Calculations on NiCdC₂O₆ (#148) ((0001) biaxial strain, ε = +1%) with DFT (r2SCAN) yield a softest optical mode frequency at q = 0 (negative if unstable) of 138.7 1/cm.
With DFT (PBEsol), we obtain for the Rh-Sn-Pb compound Rh₄Sn₃Pb₅ (#215) (+1.2% uniaxial strain parallel to [110]) a cell volume per atom of 22.8 Å3/atom.
With DFT (r2SCAN), we obtain for the barium aluminum niobium oxide Ba₂AlNbO₆ (#225) (remark: doubtful: two programs disagree under PBEsol) a static relative permittivity of 27.9.
With mBEEF, we obtain for Ca₄PBiO (#107) a cell volume per atom of 25.0 Å3/atom.
Calculations on Au₂Ni₄MnMgN₂ (#139) ((100) biaxial strain, ε = -2%) with DFT (r2SCAN) (remark: not the ground state) yield a softest optical mode frequency at q = 0 (negative if unstable) of 72.12 1/cm.
Calculations on HfCdZn (P4/nmm) with hybrid DFT (HSE06) yield a calculated band-gap energy of 0.00 eV.
With MACE-MPA-0 (machine-learned potential), we obtain for Mg₄GeTe₃S₂ (#8) (remark: without LO-TO splitting) a highest-frequency Γ mode without LO–TO splitting of 261 1/cm.
With OFR2, we obtain for the strontium ruthenium lead oxide SrRuPb₂O₆ (#148) a cell volume per atom of 14.6 Å3/atom.
Calculations on CsBaGaCl6 (P312) with DFT (r2SCAN) yield an E_f of -2.02 eV atom⁻¹.
With DFT (r2SCAN), we obtain for Ag3VS3Se (R3m) a cell volume per atom of 27.3 Å3/atom.
Calculations on Zr3IrNi2Zn3 (P-62m) with DFT (r2SCAN) yield a phonon-limited in-plane resistivity ρ_ab at 300 K of 60.40 μΩ·cm, a 300 K lattice-scattering resistivity along c of 53.61 μΩ·cm, an e-ph coupling constant of 0.570 and an electron mean free path at 300 K of 3.055 nm.
Calculations on ClF5 (Cmc21) with r2SCAN+D3(BJ) (remark: without LO-TO splitting) yield a highest-frequency Γ mode without LO–TO splitting of 746 1/cm.